{"compound": "the gas-phase reaction SiF4(PMe3) → SiF4 + PMe3", "method": "PBE0-D3(BJ)", "Si-P distance to the leaving ligand in the reactant [Å]": 2.457, "total Wiberg-Mayer bond order to the leaving ligand": 0.51, "relaxed force constant of the bond that breaks [N/m]": 54, "Bader charge on the leaving ligand in the reactant [e]": 0.17, "electronic dissociation energy to unrelaxed fragments [kJ/mol]": 152}